Calculated properties

Task: estimate the LDA result for W substituting for V in corundum-type V2O3 (space group R-3c) (1 in 16).
Answer: density of states within about 0.4 eV of the Fermi energy 0.749 states/eV per atom, spin polarization around the Fermi energy 41.41 %, total magnetization of the cell 18.4 Bohr magnetons and largest on-site spin moment 1.492 Bohr magnetons

Q: What does optB88-vdW give for a neutral vacant zinc site in Hf2CuZn6 (space group No. 164) (27-atom cell)?
A: The density of states within about 0.4 eV of the Fermi energy is 0.639 states/eV per atom.

Q: What does HSE06 give for a cadmium-on-indium substitution (next to 1 Al, 5 In and 8 Pd) in Pd4In3Al (space group No. 123) (1 in 12)?
A: The density of states within about 0.4 eV of the Fermi energy is 0.244 states/eV per atom.

Task: estimate the optB88-vdW result for a neutral tantalum-on-niobium antisite in TaNbC2 (space group No. 166) (32-atom cell).
Answer: density of states within about 0.4 eV of the Fermi energy 0.343 states/eV per atom

Task: estimate the AM05 result for Sc2PAs (space group No. 166).
Answer: density of states within about 0.4 eV of the Fermi energy 0.153 states/eV per atom

Task: estimate the r²SCAN result for a tin-on-gallium substitution (next to 6 Cr, 4 Ga and 4 Mn) in Cr3MnGa2 (space group No. 99) (1 in 8).
Answer: density of states within about 0.4 eV of the Fermi energy 0.740 states/eV per atom

Q: What does BEEF-vdW give for a neutral Sc-on-Ga antisite in Sc5In4Ga (space group P4/mmm) (40-atom cell)?
A: The density of states within about 0.4 eV of the Fermi energy is 0.938 states/eV per atom.

Q: What does PBEsol give for a neutral Ni vacancy (next to 10 Ni and 2 Ru) in RuNi8 (space group I4/mmm) (27-atom cell)?
A: The density of states within about 0.4 eV of the Fermi energy is 1.505 states/eV per atom, the spin polarization around the Fermi energy is -26.46 %, the total magnetization of the cell is 16.03 Bohr magnetons and the largest on-site spin moment is 1.026 Bohr magnetons.

Task: estimate the PBEsol result for Cu substituting for Co (site 2 of 2) in Rh3Co4 (space group I4/mmm) (1 in 20).
Answer: density of states within about 0.4 eV of the Fermi energy 1.370 states/eV per atom, spin polarization around the Fermi energy -17.42 %, total magnetization of the cell 35.76 Bohr magnetons and largest on-site spin moment 1.747 Bohr magnetons

Q: What does r²SCAN give for a platinum-on-nickel substitution (site 1 of 2) in Ni3Al2 (space group No. 43) (1 in 18)?
A: The density of states within about 0.4 eV of the Fermi energy is 0.607 states/eV per atom.

Task: estimate the r2SCAN+rVV10 result for substitutional tin in hexagonal close-packed Ni (1 in 36).
Answer: density of states within about 0.4 eV of the Fermi energy 1.374 states/eV per atom, spin polarization around the Fermi energy -74.74 % and largest on-site spin moment 0.761 Bohr magnetons

Task: estimate the r²SCAN result for VSn3S4Se4 (space group No. 10).
Answer: density of states within about 0.4 eV of the Fermi energy 0.269 states/eV per atom, spin polarization around the Fermi energy 48.07 % and largest on-site spin moment 1.263 Bohr magnetons

Q: What does vdW-DF-cx give for a tungsten-on-niobium substitution (4-fold site) in Nb5Si3 (space group No. 69) (1 in 20)?
A: The density of states within about 0.4 eV of the Fermi energy is 0.462 states/eV per atom.

Q: What does GFN1-xTB (tight binding) give for Pt5S4 (space group No. 14)?
A: The density of states within about 0.4 eV of the Fermi energy is 0.359 states/eV per atom.

Task: estimate the LDA (VWN) result for an antimony-on-silicon substitution in beta1-Ni3Si (1 in 8).
Answer: density of states within about 0.4 eV of the Fermi energy 0.578 states/eV per atom

Task: estimate the r2SCAN-L result for Ag6SnSb (space group No. 187).
Answer: density of states within about 0.4 eV of the Fermi energy 0.281 states/eV per atom

Q: What does HSE06 give for La5SnGe2 (space group No. 69)?
A: The density of states within about 0.4 eV of the Fermi energy is 0.922 states/eV per atom.

Task: estimate the r²SCAN result for Ca2Zn4Ga3Al (space group P-4m2).
Answer: density of states within about 0.4 eV of the Fermi energy 0.318 states/eV per atom

Task: estimate the r²SCAN result for a sulfur-on-tellurium substitution in NaCl-type GaTe (1 in 27) (remark: doubtful).
Answer: density of states within about 0.4 eV of the Fermi energy 0.439 states/eV per atom

Q: What does HISS give for Ca3Ir2Si4 (space group No. 12)?
A: The density of states within about 0.4 eV of the Fermi energy is 0.314 states/eV per atom.

Task: estimate the SOGGA result for a neutral vacant copper site (next to 1 Al, 4 Cu and 4 Ti) in TiCu2Al (space group No. 99) (48-atom cell).
Answer: density of states within about 0.4 eV of the Fermi energy 0.493 states/eV per atom

Task: estimate the r²SCAN result for SrAu2AlSn (space group P4/nmm) (remark: doubtful).
Answer: density of states within about 0.4 eV of the Fermi energy 0.379 states/eV per atom

Task: estimate the PBEsol result for a silicon-on-rhodium substitution in RhSn2 (space group No. 140) (1 in 8).
Answer: density of states within about 0.4 eV of the Fermi energy 0.429 states/eV per atom

Task: estimate the r2SCAN+SOC result for the neutral hydrogen interstitial in Zr3AuC (space group No. 63) (30-atom cell).
Answer: density of states within about 0.4 eV of the Fermi energy 0.568 states/eV per atom

Q: What does HSE06 give for a neutral vacant nickel site (next to 5 Co and 7 Ni) in Co7Ni5 (space group No. 25) (36-atom cell) (remark: doubtful: the cells may be in different spin or electronic states, so their differences needn't come from the stated change)?
A: The density of states within about 0.4 eV of the Fermi energy is 0.293 states/eV per atom, the spin polarization around the Fermi energy is -24.15 %, the total magnetization of the cell is 52.78 Bohr magnetons and the largest on-site spin moment is 2.124 Bohr magnetons.

Q: What does PBEsol give for a neutral Ge vacancy (next to 4 Ni, 4 Pd and 1 Si) in PdNi2Ge2Si (space group P4mm) (24-atom cell)?
A: The density of states within about 0.4 eV of the Fermi energy is 0.501 states/eV per atom.

Task: estimate the HSE12s result for a zinc-on-niobium substitution in alpha-NbPd3 (1 in 9).
Answer: density of states within about 0.4 eV of the Fermi energy 0.355 states/eV per atom

Q: What does r²SCAN give for a neutral vacant aluminum site (12-fold site) in ScV4Al8 (space group No. 139) (26-atom cell)?
A: The density of states within about 0.4 eV of the Fermi energy is 0.698 states/eV per atom.

Task: estimate the PBEsol result for a neutral vacant tantalum site in TaRu2Rh (space group No. 123) (32-atom cell).
Answer: density of states within about 0.4 eV of the Fermi energy 1.055 states/eV per atom

Q: What does HSE06 give for a neutral vacant aluminum site (site 4 of 6) in Re4Al11 (space group No. 2) (30-atom cell)?
A: The density of states within about 0.4 eV of the Fermi energy is 0.250 states/eV per atom.

Q: What does LDA+SOC give for Bi substituting for Sn in U2Ru2Sn (space group P4/mbm) (1 in 6)?
A: The density of states within about 0.4 eV of the Fermi energy is 1.834 states/eV per atom.

Task: estimate the r2SCAN+rVV10 result for La2CuGa4Al3 (space group No. 115) (remark: doubtful: the average over energy may be far from the value at the Fermi level itself, and can even change the other way).
Answer: density of states within about 0.4 eV of the Fermi energy 0.277 states/eV per atom